1. TlFeH6 (R-3, no. 148): RPA@PBEsol (remark: not the ground state; doubtful: it includes the strain energy of another functional's geometry) ΔEf 0.58 eV/atom
2. Ag2S3 (Fdd2, no. 43): PBEsol+D3 (remark: doubtful: it includes the strain energy of another functional's geometry) ΔEf -0.01 eV/atom
3. Al5NAs2Bi2 (R3m): rev-vdW-DF2 (remark: doubtful: it includes the strain energy of another functional's geometry) ΔEf -0.09 eV/atom
4. Cr2BiTe6 (P-31m, no. 162): DFT (PBEsol) ΔEf -0.10 eV/atom
5. EuOBr (R-3m): DFT (PBEsol) ΔEf -2.59 eV/atom
6. Sc2InAgSe4 (P2/m, no. 10): SG4 ΔEf -1.06 eV/atom
7. BiInF6 (P-3, no. 147): DFT (PBEsol) ΔEf -2.42 eV/atom
8. Zn2TiO4 (P4_322, no. 95): DFT (PBEsol) ΔEf -2.16 eV/atom; vs measured: formation enthalpy -1649.8 kJ/mol (tetragonal, 298 K)
9. LaNi (Cmcm): HSE06 hybrid DFT ΔEf -0.31 eV/atom; vs measured: formation enthalpy -49.6 kJ/mol (CrB type)
10. La2NiFeSi4 (Amm2): N12 ΔEf -0.90 eV/atom
11. PdPt4Ni3 (I4/mmm, no. 139): MACE-MPA-0 (machine-learned potential) ΔEf -0.07 eV/atom
12. wurtzite-stannite Cu2ZnGeS4: r2SCAN meta-GGA ΔEf -0.57 eV/atom